Calculated properties

| formula | case | theory | remark | initial-state O 1s binding energy relative to the average for oxygen in the defect-free film [eV] | initial-state O 1s core-level shift (CLS) from the same atom's binding energy in the pristine structure [eV] |
|---|---|---|---|---|---|
| amorphous InGaZnO4 of low density (5.53 g/cm³) | O atom (bonded to 1 Ga and 2 Zn; 2.73 Å from the defect) at interstitial H (charge -1; as H on metal; nearest metals Zn at 1.7 Å, Zn at 1.7 Å, Ga at 3.3 Å, Zn at 3.5 Å and In at 3.7 Å) | r2SCAN | not checked against measurements; a learned potential made the glass; usually not the lowest form at this charge; without the cell's charged background, about 0.2 eV higher per unit of positive charge; with the core hole its sign may differ | -0.79 | -0.33 |